Simulation summary

pseudomorphic Si0.5Ge0.5 on Si(001), Ge atom (bonded to 4 Si at 2.39 to 2.40 Å; 3.9 Å from the defect's centre; 0.7 Å into the Si0.5Ge0.5 from the interface) at a Si vacancy (charge 0; 3.5 Å into the Si0.5Ge0.5 from the interface) in a stack by r2SCAN ΔSCF on HSE06 geometries (remark: atoms' shifts narrowly missed their lab check; one small model of the interface) -> ΔBE (Ge 2p, same atom, with defect minus without) -0.12 eV
GeO2 on Ge(001), Ge atom (bonded to 1 H at 1.51 Å, 1 O at 1.78 Å and 2 Ge at 2.41 to 2.42 Å; bonded to the added H; 1.0 Å into the Ge from the interface) at interstitial H (charge -1; 0.1 Å into the amorphous GeO2 from the interface) in a stack by PBEsol ΔSCF on HSE06 geometries (remark: atoms' shifts narrowly missed their lab check; one small model of the interface; includes a wider rearrangement of the stack; atoms move off their sites) -> ΔBE (Ge 2p, same atom, with defect minus without) -0.71 eV, ΔEB^initial(Ge 2p) vs. the same atom without the defect -0.58 eV, core-hole screening contribution to the Ge 2p shift with respect to the same atom in the absence of the defect -0.13 eV